First-principles data

Calculations on MgPSeS2 (C2/m, no. 12) with r2SCAN+rVV10 yield a hole effective mass at 2 degrees from the crystallographic a direction of 0.64 mₑ, a b-axis hole effective mass of 0.80 mₑ and an effective mass of holes at 2° to the ab-plane normal of 8.0 mₑ.

Calculations on Tl2YNpCl8 (P2/m) with r2SCAN+rVV10 yield a hole effective mass at 8° from the normal to the bc plane of 21 mₑ.

With r2SCAN+rVV10, we obtain for Sn2(OH)2Cl6·5H2O (C2/c) a hole effective mass at 2° from the normal to the bc plane of 3.8 mₑ, a b-axis hole effective mass of 12 mₑ and a m* of holes at 2° from the c-axis of 37 mₑ.

Calculations on Li4TlSbO6 (C2, no. 5) with r²SCAN yield a mh* along c of 2.0 mₑ, a b-axis hole effective mass of 2.5 mₑ and an effective hole mass mh along the reciprocal axis a* of 4.5 mₑ.

With r²SCAN, we obtain for Cs3RbCr2O8 (P-3m1) a m* of holes parallel to the (001) plane of 14 mₑ and a mh* along c of 6.4 mₑ.

Calculations on C28H26N2O4Ti (C2, no. 5) with r2SCAN+rVV10 yield a hole effective mass at 15 degrees from the crystallographic a direction of 3.0 mₑ, a b-axis hole effective mass of 9.8 mₑ and an effective mass of holes at 15° to the ab-plane normal of 27 mₑ.

Calculations on Cr2RuSe4 (P-1, no. 2) with r²SCAN yield an effective mass of holes at 13° to the ab-plane normal of 0.55 mₑ, an effective mass of holes at an angle of 13° to [1−10] of 1.6 mₑ and a mh* along [110] of 6.6 mₑ.

With r2SCAN+rVV10, we obtain for Cs2NpS2Cl2 (I4/mmm, no. 139) a m* of holes parallel to the (001) plane of 0.99 mₑ.